Sn3Zn4SiP8 in C2 (-1.2% biaxial strain parallel to (001)) was studied in DFT (PBEsol), where its average volume per atom equals 21.0 Å^3/atom.
Within rev-vdW-DF2, the hafnium titanium telluride HfTi2Te6 in P-31m (P-31m atomic arrangement with 33% mixed pairs) is found to have an average volume per atom of 27.6 Å^3/atom.